BaPdAg<sub>2</sub>In<sub>4</sub> (R-3m), (10-10) slab, 5.4 Å film; PBEsol; E<sub>surf</sub> 0.7 J/m^2
Ca<sub>6</sub>Sn<sub>2</sub>O (Fm-3m), (111) slab, 22.5 Å film; PBEsol+D3(BJ) (remark: doubtful: it includes the strain energy of another functional's geometry); E<sub>surf</sub> 1.2 J/m^2
NbRh (Pmma), (001) slab, 9.6 Å film; r²SCAN (remark: doubtful); E<sub>surf</sub> 2.3 J/m^2
ScNb<sub>2</sub>B<sub>4</sub> (Immm), (100) slab, 7.8 Å film; HISS (remark: doubtful: it includes the strain energy of another functional's geometry); E<sub>surf</sub> 3.8 J/m^2